We ran GFN1-xTB (tight binding) on ordered GaP0.5As0.5 (No. 156) and found that its mean atomic volume is 23 Å^3/atom.
When beta-Li3Sb (+2.4% biaxial strain in the (111) plane, other dimensions held) is calculated with MACE-MPA-0 (machine-learned potential), the strain energy Es is 6.056 meV/atom and the direction-averaged in-plane stress σip (positive for tension) is 2.182 GPa.
We ran non-SCC DFTB (tight binding) on SiO2 (No. 46) (+1.5% shear strain between [001] and [100]) and found that its strain energy Es is 0.254 meV/atom and its τ is 0.320 GPa.
We ran DFT-PBE on ordered Sn0.5Ge0.25Si0.25 (No. 156) (+3% uniaxial strain along [0001]) and found that its mean atomic volume is 29 Å^3/atom.
When CoGaAl (No. 216) is calculated with DFT-PBE, the bulk elastic modulus is 116 GPa.
When Li2ReNi3O8 (R-3m) is calculated with DFT-r2SCAN, the magnetic moment per atom is 0.4 μ_B/atom.
We ran DFT (LDA) on ordered ZnS0.75Te0.25 (No. 8) and found that its calculated Eg (direct) is 0.704 eV.
We ran DFT-PBE on ordered Cd0.5Zn0.5S0.125Te0.875 (No. 8) and found that its a is 19.38 Å, its b lattice parameter is 4.454 Å, its lattice constant c is 14.90 Å, its mass per unit volume is 5.410 g/cm³, its mean nearest-neighbour distance is 2.658 Å and its β (conventional cell) is 128.6 degrees.
We ran DFT-r2SCAN on Ta (No. 139) and found that its density of states within about 0.4 eV of the Fermi energy is 1.082 states/eV per atom.
When ordered Sr0.5Ca0.5CO3 (No. 26) (+1.5% biaxial strain in the (001) plane) is calculated with CHGNet 0.3.0 (machine-learned potential), the strain energy Es is 1.429 meV/atom and the direction-averaged in-plane stress σip (positive for tension) is 1.156 GPa.
When KNbCl6 (F-43m) (+0.8% biaxial strain in the (001) plane) is calculated with PBE+D3(BJ), the mass per unit volume is 2.413 g/cm³, the mean nearest-neighbour distance is 2.503 Å, the minimum first-shell distance around K is 3.464 Å and the maximum first-shell bond length around potassium is 3.498 Å.
When MoNiGeSi (No. 11) is calculated with DFT-PBE, the mean atomic volume is 15 Å^3/atom.